When trigonal Y2ZrN3 in P-3m1 is calculated with HSE06, the ΔH_f is -1.85 eV atom⁻¹. When cubic Zr3TiO8 in P-43m is calculated with MACE-MPA-0 (machine-learned potential), the ΔH_f is -3.41 eV atom⁻¹. When rhombohedral RbScC2O6 in R-3 is calculated with SevenNet-0 (machine-learned potential), the lowest optical phonon frequency at Γ (imaginary shown as negative) is 69.20 cm-1. We ran r²SCAN+D3(BJ) on orthorhombic K2NaLiSSe in Pmm2 and found that its static dielectric constant ε_0 is 8.7. When trigonal Pb2SnSTe2 in P3m1 (+1.6% biaxial strain in the (0001) plane) is calculated with PET-OMat-S (machine-learned potential), the lowest optical phonon frequency at Γ (imaginary shown as negative) is -38.93 cm-1. We ran PBEsol on rhombohedral Ti2FeZn3 in R-3m (remark: doubtful) and found that its computed band gap E_g is 0.00 eV. Measurements on unstrained Cu3AsSe4 (I-42m) find a band gap of 0.88 eV (298 K). We ran HSE06 on tetragonal Cu3AsSe4 in I-42m (+1.6% uniaxial strain along [001], other dimensions held) (remark: doubtful) and found that its computed min. direct gap is 0.362 eV. When tetragonal BeAu2SiTe4 in I-4 is calculated with r2SCAN, the average volume per atom is 27.5 Å³ per atom. When trigonal Ga9NAs8 in P31m (+1.6% biaxial strain in the (10-10) plane) is calculated with HSE06, the computed band gap E_g is 0.17 eV. We ran PBE0 on AgHg2GaSe4 in I-42m and found that its computed band gap E_g is 1.17 eV. We ran HSE12s on cubic Mg2PtCu in Fm-3m and found that its DOS near E_F (about ±0.2 eV) is 0.271 states/eV per atom and its average electron speed at the Fermi level is 11.97 10⁵ m/s. We ran HSE06 on monoclinic Sr2BiSbO6 in C2/m and found that its ΔH_f is -2.03 eV atom⁻¹.